DFT results

Mo2SeS3 (space group P3m1) by r2SCAN+rVV10 => elastic shear modulus 39 GPa, Young's modulus of elasticity 94 GPa
Th5GeSe4 (space group I4/m) by DFT-r2SCAN => elastic shear modulus 34 GPa, Young's modulus of elasticity 91 GPa
La2I3Cl3 (space group Cm) by r2SCAN+rVV10 => elastic shear modulus 11 GPa, Young's modulus of elasticity 29 GPa
SnBr4 (space group P21/c) by r2SCAN+rVV10 => elastic shear modulus 5 GPa, Young's modulus of elasticity 13 GPa
MnAlSiO5 (space group Pnnm) by DFT-r2SCAN => elastic shear modulus 75 GPa, Young's modulus of elasticity 190 GPa
Ca2Ni2Zn (space group Immm) by r2SCAN+rVV10 => elastic shear modulus 31 GPa, Young's modulus of elasticity 81 GPa
CoGa8Sn7F40 (space group C2) by DFT-r2SCAN => elastic shear modulus 19 GPa, Young's modulus of elasticity 45 GPa
Ta2Mn3Ge (space group P63/mmc) by DFT-r2SCAN => elastic shear modulus 119 GPa, Young's modulus of elasticity 292 GPa
β-CuSe by DFT-PBEsol => elastic shear modulus 21 GPa, Young's modulus of elasticity 58 GPa
EuGaSn (space group P63/mmc) by DFT-r2SCAN => elastic shear modulus 32 GPa, Young's modulus of elasticity 79 GPa
NiSi26C27 (space group F-43m) by DFT-r2SCAN => elastic shear modulus 176 GPa, Young's modulus of elasticity 420 GPa
MgTi2Si2 (space group P4/mbm) by DFT-r2SCAN => elastic shear modulus 71.3 GPa, Young's modulus of elasticity 178 GPa
Ni2Te4Br (space group Cmcm) by r2SCAN+rVV10 => elastic shear modulus 11 GPa, Young's modulus of elasticity 29 GPa
YNiAl (space group P-62m) by DFT-r2SCAN => elastic shear modulus 38 GPa, Young's modulus of elasticity 101 GPa
orthorhombic Pt3Si by DFT-r2SCAN => elastic shear modulus 49 GPa, Young's modulus of elasticity 136 GPa
Mg3TeO6 (space group R3) by DFT-r2SCAN => elastic shear modulus 88 GPa, Young's modulus of elasticity 220 GPa
CaPt (space group R-3m) by r2SCAN+rVV10 => elastic shear modulus 14 GPa, Young's modulus of elasticity 39 GPa
Ca2Pt3Sn5 (space group Pnma) by DFT-r2SCAN => elastic shear modulus 41 GPa, Young's modulus of elasticity 107 GPa
AuSi (space group Pnma) by DFT-r2SCAN => elastic shear modulus 15 GPa, Young's modulus of elasticity 43 GPa
Co2Al3 (space group I4/mmm) by DFT-r2SCAN => elastic shear modulus 101 GPa, Young's modulus of elasticity 250 GPa
SrPt3Cu2 (space group P6/mmm) by r2SCAN+rVV10 => elastic shear modulus 70 GPa, Young's modulus of elasticity 184 GPa
Ba3Rh(CN)3 (space group P63/m) by DFT-r2SCAN => elastic shear modulus 22 GPa, Young's modulus of elasticity 57 GPa
Ba2Zr7O16 (space group R-3) by r2SCAN+rVV10 => elastic shear modulus 88 GPa, Young's modulus of elasticity 229 GPa
ZnZrN2 (space group I41/amd) by DFT-r2SCAN => elastic shear modulus 87 GPa, Young's modulus of elasticity 226 GPa